{"formula": "gallium nitride", "sg": "#136", "case": "300 K", "experimental value": "GaN (P63mc): thermal conductivity 2 W/(cm K) (single crystal, 1e+18 carriers per cm³, in the basal plane, 298 K, n-type, laser flash), thermal conductivity 200 W/(m K) (along c)", "xc": "r2SCAN meta-GGA", "lattice thermal conductivity (a) [W/(m K)]": 140, "lattice thermal conductivity (b) [W/(m K)]": 140, "lattice thermal conductivity (c) [W/(m K)]": 180}